First-principles data

Ge2AlTaO6 [R3] was studied in LDA (VWN), where its reciprocal of the direction-averaged inverse hole effective mass equals 0.592 m_e.

Within r2SCAN+D3(BJ)-ATM, AsS2 [C2] is found to have a reciprocal of the direction-averaged inverse hole effective mass of 0.641 m_e.

MgY2GeO6 [R-3] was studied in r2SCAN (remark: doubtful), where its reciprocal of the direction-averaged inverse hole effective mass equals 1.164 m_e.

A sheet of ThOHCl [R-3m] (2 layers) was studied in HSE06+D3(BJ) (remark: doubtful), where its reciprocal of the direction-averaged inverse hole effective mass equals 4.498 m_e.

MgZn3Cd2S2Se4 [Cm] was studied in r2SCAN, where its reciprocal of the direction-averaged inverse hole effective mass equals 0.409 m_e and its ΔE_mix vs. Cm MgZn5S2Se4 and Cm MgCd5S2Se4 equals 10.76 meV per atom.

Within r2SCAN, ordered In0.5Al0.5P0.25Sb0.75 [Cmm2] is found to have a reciprocal of the direction-averaged inverse hole effective mass of 0.146 m_e, a GH of 29.60 GPa, a polycrystalline Young's modulus (Hill) of 75.33 GPa, a Poisson's ratio (Hill) of 0.273, an empirically estimated Vickers hardness of 4.469 GPa and a vL (polycrystal) of 4.460 km s⁻¹.

Cu2CoIrS4 [Pm] was studied in TASK (remark: doubtful), where its reciprocal of the direction-averaged inverse hole effective mass equals 1.328 m_e.

ordered Cd0.8Hg0.2Se0.2Te0.8 [Cm] was studied in r2SCAN, where its reciprocal of the direction-averaged inverse hole effective mass equals 0.169 m_e.

SrNiTeO6 [P312] was studied in LDA+U+SOC (remark: doubtful), where its reciprocal of the direction-averaged inverse hole effective mass equals 3.167 m_e.

A sheet of In3GaSe3S [Pm] (2 layers) was studied in r2SCAN+D4, where its reciprocal of the direction-averaged inverse hole effective mass equals 5.319 m_e.

Within HSEsol, CuZnGaS3 [Cm] is found to have a reciprocal of the direction-averaged inverse hole effective mass of 0.477 m_e, a GH of 37.18 GPa, a polycrystalline Young's modulus (Hill) of 97.30 GPa, a highest Γ-point phonon frequency of the simulation cell of 396.6 cm^-1, a Poisson's ratio (Hill) of 0.309 and a vL (polycrystal) of 5.545 km s⁻¹.

Within r2SCAN+D3(BJ), a 2D form of InGaSe3 [Cmc21] (thickness 1 layer) is found to have a reciprocal of the direction-averaged inverse hole effective mass of 0.540 m_e.

Li6TaNbO8 [Pm] was studied in TASK (remark: doubtful), where its reciprocal of the direction-averaged inverse hole effective mass equals 4.193 m_e.

A sheet of AsNbO4 [P-1] (2 layers) was studied in r2SCAN+D3(BJ), where its reciprocal of the direction-averaged inverse hole effective mass equals 2.431 m_e.

Hf3ZrNi4Ga2Bi2 [C2] was studied in r2SCAN, where its reciprocal of the direction-averaged inverse hole effective mass equals 0.517 m_e.

Within PBEsol, Pb2SiGeO6 [Fm-3m] is found to have a reciprocal of the direction-averaged inverse hole effective mass of 0.471 m_e, a GH of 120.9 GPa, a polycrystalline Young's modulus (Hill) of 301.9 GPa, a highest Γ-point phonon frequency of the simulation cell of 745.4 cm^-1, a ΔE_mix vs. Pm-3m PbSiO3 and Pm-3m PbGeO3 of -7.025 meV per atom and a Poisson's ratio (Hill) of 0.248.